Task: estimate the r2SCAN+rVV10 result for a substrate-free ZrO2 film 5 cation layers thick, cut parallel to the (101) plane of the non-polar Pbcn crystal (indexing cell: 5.0 × 5.6 × 5.2 Å, adsorbates: none) (remark: not checked against measurements; the Pbcn crystal isn't quite a minimum; it may have no barrier to the lower form; only metastable).
Answer: effective coordination number (ECoN) of cation layer 1 from the higher-vacuum-level surface 4.7

Task: estimate the r2SCAN+rVV10 result for the reaction Ga(CH3)3(g) → Ga(CH3)2* + CH3* (dissociative adsorption; Ga(CH3)2 goes to the Ge atom and CH3 to the Sn atom) at neighbouring atoms of two dimers in one row (bare Ge and bare Sn) on otherwise hydrogen-covered germanium (001)-(2×1) surface (2.56 nm² slab cell) (remark: not checked against measurements).
Answer: adsorption energy of the reactant before it reacts (negative values mean binding) -0.75 eV and reaction energy relative to the separated reactants -1.95 eV

Task: estimate the optB88-vdW//rev-vdW-DF2 result for CHOH* → COH* + H* on Si-terminated ZrSi2(021) (c < a < b) (remark: the same calculation in rev-vdW-DF2 missed its lab check).
Answer: forward activation barrier from the adsorbed reactant 0.99 eV

Q: What does r2SCAN+rVV10 give for a shorted Hf0.5Zr0.5O2-based FeCAP (Pca21 phase, (001) orientation) with CoSi2(001) electrodes terminated by silicon (8 cation planes thick, ordered alloy, fluorite-type CoSi2 strained to fit the film, abrupt single-domain model, polarization counted from cubic fluorite, with 1/2 N added for each outermost cation at its top interface, polarized toward the top interface) (remark: not checked against measurements; the electrode is strained by up to 5.1%)?
A: The top-contact Schottky barrier for electrons minus that of the stoichiometric contact is -0.52 eV.